First-principles data

With HSE06 hybrid DFT, we obtain for tetragonal LiYS2 (space group I4_1/amd) ((001) biaxial strain, ε = -1.6%) a computed band gap E_g of 2.97 eV.
Calculations on monoclinic Sc4S3O5 (space group Cm) with DFT (PBEsol) (remark: doubtful) yield a reciprocal of the direction-averaged inverse hole effective mass of 0.892 m₀.
Calculations on Ga4NPAs2 (space group Pm) with GFN1-xTB (tight binding) yield a volume per atom of 20.6 Å³/atom.
With MACE-MPA-0 (machine-learned potential), we obtain for cubic TiNbAl4 (space group F-43m) a formation energy from the elements of -0.33 eV per atom.